Calculated properties

compound  symmetry  case  method  remark  result
HfZrCN  P4/mmm  -  revTPSS  -  density of states within about 0.2 eV of the Fermi level 0.230 states/eV per atom; mean Fermi velocity 8.658 10⁵ m/s
aluminum telluride (Al2Te3)  P-3m1  -2.4% uniaxial strain along [11-20]  DFT-LDA  -  density of states within about 0.2 eV of the Fermi level 0.366 states/eV per atom
intermetallic AuAgPb3  C2  -  GGA-PBE  -  density of states within about 0.2 eV of the Fermi level 0.436 states/eV per atom
rock-salt ZnTe  Fm-3m  -  GGA-PBEsol  -  density of states within about 0.2 eV of the Fermi level 0.492 states/eV per atom; mean Fermi velocity 6.839 10⁵ m/s
GaSb  P4/mmm  on the lattice of AlSb  RPBE  -  density of states within about 0.2 eV of the Fermi level 0.533 states/eV per atom; mean Fermi velocity 12.54 10⁵ m/s
B2 TiCo  -  -1.5% uniaxial strain along [111]  DFT-LDA  doubtful  density of states within about 0.2 eV of the Fermi level 1.295 states/eV per atom; mean Fermi velocity 3.392 10⁵ m/s; energy relative to the unstrained cell 1.490 meV/atom; uniaxial stress, positive in tension -2.683 GPa
hafnium zirconium titanium silicide Hf2ZrTiSi4  Pm  -  GGA-PBEsol  -  density of states within about 0.2 eV of the Fermi level 0.264 states/eV per atom
Hf3AuZn2  P-3m1  -  DFT-LDA  -  density of states within about 0.2 eV of the Fermi level 0.966 states/eV per atom
CsCl-type MgPd  Pm-3m  +3% uniaxial strain along [001]  LAK  -  density of states within about 0.2 eV of the Fermi level 0.394 states/eV per atom; mean Fermi velocity 6.562 10⁵ m/s; uniaxial stress, positive in tension -0.702 GPa
intermetallic Cu2NiAl  Fm-3m  -  r2SCAN meta-GGA  -  density of states within about 0.2 eV of the Fermi level 0.391 states/eV per atom; mean Fermi velocity 8.321 10⁵ m/s
RuCo  Pm-3m  -  PW91  -  density of states within about 0.2 eV of the Fermi level 1.628 states/eV per atom; mean Fermi velocity 3.296 10⁵ m/s; spin polarisation near the Fermi level -50.15 %; largest spin moment on one atom 1.331 μB
hafnium nickel germanide HfNiGe2  Pmc2_1  -  RPBE  -  density of states within about 0.2 eV of the Fermi level 0.555 states/eV per atom
NbNH  Pmn21  on the lattice of NbNF  r2SCAN meta-GGA  -  density of states within about 0.2 eV of the Fermi level 0.243 states/eV per atom
intermetallic NiCu  P-6m2  -  LAK  doubtful  density of states within about 0.2 eV of the Fermi level 0.765 states/eV per atom
tantalum niobium carbide TaNbC2  P-6m2  -1.6% biaxial strain in the (0001) plane  r²SCAN+SOC  -  density of states within about 0.2 eV of the Fermi level 0.755 states/eV per atom; mean Fermi velocity 3.549 10⁵ m/s; energy relative to the unstrained cell 12.32 meV/atom; mean in-plane stress, positive in tension -10.86 GPa
intermetallic W2Mo2Ru3Rh  Pm  -3.6% uniaxial strain along [100], other dimensions held  GGA-PBEsol  -  density of states within about 0.2 eV of the Fermi level 0.786 states/eV per atom; energy relative to the unstrained cell 31.59 meV/atom; uniaxial stress, positive in tension -19.66 GPa
WSeO6  P4mm  on the lattice of WMoO6  GGA-PBEsol  doubtful  density of states within about 0.2 eV of the Fermi level 0.399 states/eV per atom
intermetallic VMnAg5  Cm  +1.12% shear strain between [010] and [001]  GGA-PBE  not the ground state  density of states within about 0.2 eV of the Fermi level 0.752 states/eV per atom; spin polarisation near the Fermi level 48.59 %; largest spin moment on one atom 4.117 μB
lead calcium ruthenium oxide PbCaRu2O6  I-42m  -  GGA-PBE  -  density of states within about 0.2 eV of the Fermi level 0.570 states/eV per atom; spin polarisation near the Fermi level -38.98 %; largest spin moment on one atom 1.185 μB
cobalt manganese oxide CoMnO2  R-3m  -  GGA-PBE  -  density of states within about 0.2 eV of the Fermi level 0.923 states/eV per atom; mean Fermi velocity 0.928 10⁵ m/s; spin polarisation near the Fermi level 100 %; largest spin moment on one atom 4.156 μB
NbRuB  P-62m  +3% uniaxial strain along [11-20]  GGA-PBE  -  density of states within about 0.2 eV of the Fermi level 0.668 states/eV per atom; uniaxial stress, positive in tension 9.207 GPa
BaSrNb2O6  Fm-3m  +0.5% biaxial strain in the (001) plane  GGA-PBE  -  density of states within about 0.2 eV of the Fermi level 0.241 states/eV per atom
calcium niobium oxide CaNbO3  Pm-3m  at 20 GPa  GGA-PBEsol  -  density of states within about 0.2 eV of the Fermi level 0.209 states/eV per atom
SnGeN2  I-42d  -  DFT-LDA  doubtful  density of states within about 0.2 eV of the Fermi level 0.032 states/eV per atom